transition-state theory on r²SCAN+rVV10 (no better than guessing on published processes) gives the initial uptake of bis(tert-butylimido)bis(dimethylamido)molybdenum after the inhibitor pyridine (100 Pa; a layer with a one-molecule gap in each cell wherever it stays) on TiN(100) (bare) versus OH-terminated a-Al2O3 at 7.2 per nm² (precursor pressure at the surface 10 Pa) (remark: this method missed its lab check on sticking probabilities; first steps on ideal surfaces, not a film's selectivity; one patch of a glass that a learned potential made; the limits are for a further step that takes 1 s or no time; the slab has a lower form; this approach missed its lab check on selectivity; uptake on TiN(100) is rough) a lower limit of lg(r_TiN(100)/r_Al2O3) at 150 °C of -26.9, a lower limit of lg(r_TiN(100)/r_Al2O3) at 250 °C of -26.1, a lower limit of lg(r_TiN(100)/r_Al2O3) at 350 °C of -25.0, a log10 of the TiN(100)/Al2O3 uptake rate ratio, upper limit, at 150 °C of -18.2, a log10 of the TiN(100)/Al2O3 uptake rate ratio, upper limit, at 250 °C of -16.9 and a log10 of the TiN(100)/Al2O3 uptake rate ratio, upper limit, at 350 °C of -15.4.